{"formula": "CrAg8", "sg": "#139", "xc": "DFT (r2SCAN)", "⟨q_Bader⟩(Cr) [e]": 0.75, "⟨q_Bader⟩(Ag) [e]": -0.09}
{"formula": "K2CoCl2F2", "sg": "#12", "xc": "r²SCAN+U", "⟨q_Bader⟩(K) [e]": 0.88, "⟨q_Bader⟩(Co) [e]": 1.39, "⟨q_Bader⟩(Cl) [e]": -0.76, "⟨q_Bader⟩(F) [e]": -0.81}
{"formula": "CoTi2Te4", "sg": "#12", "xc": "DFT (r2SCAN)", "⟨q_Bader⟩(Co) [e]": 0.36, "⟨q_Bader⟩(Ti) [e]": 1.43, "⟨q_Bader⟩(Te) [e]": -0.80}
{"formula": "La4Pd3Al", "sg": "#25", "xc": "DFT (r2SCAN)", "⟨q_Bader⟩(La) [e]": 1.30, "⟨q_Bader⟩(Pd) [e]": -1.49, "⟨q_Bader⟩(Al) [e]": -0.71}
{"formula": "Au6Ga2Al", "sg": "#189", "xc": "DFT (r2SCAN)", "⟨q_Bader⟩(Au) [e]": -0.58, "⟨q_Bader⟩(Ga) [e]": 0.72, "⟨q_Bader⟩(Al) [e]": 2.02}
{"formula": "Sr3CdIrO6", "sg": "#167", "xc": "DFT (r2SCAN)", "⟨q_Bader⟩(Sr) [e]": 1.59, "⟨q_Bader⟩(Cd) [e]": 1.17, "⟨q_Bader⟩(Ir) [e]": 1.61, "⟨q_Bader⟩(O) [e]": -1.26}
{"formula": "CrSnSe3", "sg": "#148", "xc": "DFT (r2SCAN)", "⟨q_Bader⟩(Cr) [e]": 1.24, "⟨q_Bader⟩(Sn) [e]": 1.11, "⟨q_Bader⟩(Se) [e]": -0.78}
{"formula": "Ni2MnSe6", "sg": "#12", "xc": "r²SCAN+rVV10", "⟨q_Bader⟩(Ni) [e]": 0.51, "⟨q_Bader⟩(Mn) [e]": 1.14, "⟨q_Bader⟩(Se) [e]": -0.36}
{"formula": "ZrNbFe2", "sg": "Fm-3m", "xc": "DFT (r2SCAN)", "⟨q_Bader⟩(Zr) [e]": 1.31, "⟨q_Bader⟩(Nb) [e]": 0.59, "⟨q_Bader⟩(Fe) [e]": -0.95}
{"formula": "Sc3Co2Sn4", "sg": "#12", "xc": "DFT (r2SCAN)", "⟨q_Bader⟩(Sc) [e]": 1.48, "⟨q_Bader⟩(Co) [e]": -0.55, "⟨q_Bader⟩(Sn) [e]": -0.83}
{"formula": "K2SeBr6", "sg": "#225", "xc": "r²SCAN+rVV10", "⟨q_Bader⟩(K) [e]": 0.88, "⟨q_Bader⟩(Se) [e]": 0.87, "⟨q_Bader⟩(Br) [e]": -0.44}
{"formula": "Cs2K3CuSb2", "sg": "R-3m", "xc": "r²SCAN+rVV10", "⟨q_Bader⟩(Cs) [e]": 0.65, "⟨q_Bader⟩(K) [e]": 0.73, "⟨q_Bader⟩(Cu) [e]": -0.31, "⟨q_Bader⟩(Sb) [e]": -1.59}
{"formula": "Ag2GeAsSe4", "sg": "#1", "xc": "DFT (r2SCAN)", "⟨q_Bader⟩(Ag) [e]": 0.39, "⟨q_Bader⟩(Ge) [e]": 0.71, "⟨q_Bader⟩(As) [e]": 0.57, "⟨q_Bader⟩(Se) [e]": -0.51}
{"formula": "NbIr2Pt", "sg": "#123", "xc": "DFT (r2SCAN)", "⟨q_Bader⟩(Nb) [e]": 1.68, "⟨q_Bader⟩(Ir) [e]": -0.53, "⟨q_Bader⟩(Pt) [e]": -0.63}
{"formula": "Li4HP5O15", "sg": "P-1", "xc": "DFT (r2SCAN)", "⟨q_Bader⟩(Li) [e]": 0.92, "⟨q_Bader⟩(H) [e]": 0.68, "⟨q_Bader⟩(P) [e]": 3.88, "⟨q_Bader⟩(O) [e]": -1.58}
{"formula": "LiCr2PaO8", "sg": "#119", "xc": "DFT (r2SCAN)", "⟨q_Bader⟩(Li) [e]": 0.94, "⟨q_Bader⟩(Cr) [e]": 2.10, "⟨q_Bader⟩(Pa) [e]": 3.03, "⟨q_Bader⟩(O) [e]": -1.02}
{"formula": "Sr4Ga2O7", "sg": "#14", "xc": "DFT (r2SCAN)", "⟨q_Bader⟩(Sr) [e]": 1.60, "⟨q_Bader⟩(Ga) [e]": 1.82, "⟨q_Bader⟩(O) [e]": -1.44}
{"formula": "Y4CuAt5", "sg": "#12", "xc": "r²SCAN+rVV10", "⟨q_Bader⟩(Y) [e]": 1.60, "⟨q_Bader⟩(Cu) [e]": -2.70, "⟨q_Bader⟩(At) [e]": -0.74}
{"formula": "RhPd2Bi", "sg": "#123", "xc": "DFT (r2SCAN)", "⟨q_Bader⟩(Rh) [e]": -0.25, "⟨q_Bader⟩(Pd) [e]": -0.23, "⟨q_Bader⟩(Bi) [e]": 0.71}
{"formula": "Zn2MnTe3", "sg": "#156", "xc": "r²SCAN+rVV10", "⟨q_Bader⟩(Zn) [e]": 0.60, "⟨q_Bader⟩(Mn) [e]": 0.96, "⟨q_Bader⟩(Te) [e]": -0.72}
{"formula": "ScMg4Zr2", "sg": "#139", "xc": "DFT (r2SCAN)", "⟨q_Bader⟩(Sc) [e]": 0.80, "⟨q_Bader⟩(Mg) [e]": 0.04, "⟨q_Bader⟩(Zr) [e]": -0.42}
{"formula": "Rb3Ca2BiO6", "sg": "#12", "xc": "DFT (r2SCAN)", "⟨q_Bader⟩(Rb) [e]": 0.82, "⟨q_Bader⟩(Ca) [e]": 1.57, "⟨q_Bader⟩(Bi) [e]": 2.44, "⟨q_Bader⟩(O) [e]": -1.34}
{"formula": "CsPaB2O6", "sg": "#31", "xc": "DFT (r2SCAN)", "⟨q_Bader⟩(Cs) [e]": 0.91, "⟨q_Bader⟩(Pa) [e]": 3.08, "⟨q_Bader⟩(B) [e]": 2.42, "⟨q_Bader⟩(O) [e]": -1.47}
{"formula": "YSi4B18C", "sg": "#12", "xc": "DFT (r2SCAN)", "⟨q_Bader⟩(Y) [e]": 1.88, "⟨q_Bader⟩(Si) [e]": 1.06, "⟨q_Bader⟩(B) [e]": -0.25, "⟨q_Bader⟩(C) [e]": -1.59}
{"formula": "Mg3ZnGa", "sg": "#1", "xc": "DFT (r2SCAN)", "⟨q_Bader⟩(Mg) [e]": 1.38, "⟨q_Bader⟩(Zn) [e]": -1.94, "⟨q_Bader⟩(Ga) [e]": -2.20}
{"formula": "NaCu3F6", "sg": "#65", "xc": "r²SCAN+U", "⟨q_Bader⟩(Na) [e]": 0.92, "⟨q_Bader⟩(Cu) [e]": 1.21, "⟨q_Bader⟩(F) [e]": -0.76}
{"formula": "BaLa3Ru", "sg": "#12", "xc": "DFT (r2SCAN)", "⟨q_Bader⟩(Ba) [e]": 0.59, "⟨q_Bader⟩(La) [e]": 0.46, "⟨q_Bader⟩(Ru) [e]": -1.98}
{"formula": "Y2MgRhO6", "sg": "#14", "xc": "DFT (r2SCAN)", "⟨q_Bader⟩(Y) [e]": 2.24, "⟨q_Bader⟩(Mg) [e]": 1.75, "⟨q_Bader⟩(Rh) [e]": 1.57, "⟨q_Bader⟩(O) [e]": -1.30}
{"formula": "C16H6S6", "sg": "#15", "xc": "r²SCAN+rVV10", "⟨q_Bader⟩(C) [e]": -0.13, "⟨q_Bader⟩(H) [e]": 0.08, "⟨q_Bader⟩(S) [e]": 0.28}
{"formula": "HgCd2Te3", "sg": "#9", "xc": "r²SCAN+rVV10", "⟨q_Bader⟩(Hg) [e]": 0.19, "⟨q_Bader⟩(Cd) [e]": 0.60, "⟨q_Bader⟩(Te) [e]": -0.46}
{"formula": "MgMoSn4", "sg": "#140", "xc": "DFT (r2SCAN)", "⟨q_Bader⟩(Mg) [e]": 1.55, "⟨q_Bader⟩(Mo) [e]": -0.40, "⟨q_Bader⟩(Sn) [e]": -0.29}
{"formula": "Nb6InSn", "sg": "Amm2", "xc": "DFT (r2SCAN)", "⟨q_Bader⟩(Nb) [e]": 0.28, "⟨q_Bader⟩(In) [e]": -0.71, "⟨q_Bader⟩(Sn) [e]": -0.96}